| formula | system | theory | remark | result |
|---|---|---|---|---|
| Si(111) with a monolayer of H (one on each outermost Si atom) | etch step (*Si)3Si(NH2) + HCl(g) → (*Si)2SiCl(NH2) + *SiH (HCl breaking the Si-Si back bond), A_cell = 1.15 nm² | r2SCAN+rVV10 | not checked against measurements | E_ads of the reactant (negative if bound) -0.36 eV; product energy minus the sum of the isolated reactant energies 0.04 eV |
| α-cristobalite SiO2(101) with 4.9 F per nm² | etch step (*O)2SiF2 + H(g) → (*O)SiHF2 + *O• (H• breaking the Si-O back bond, from the Si side; once the site has reacted with 1 HF), 1.63 nm² cell | HSE06-D3(BJ)//r2SCAN+rVV10 with a CCSD(T) cluster correction | not checked against measurements | reactant adsorption energy before reaction (negative means binding) -0.03 eV |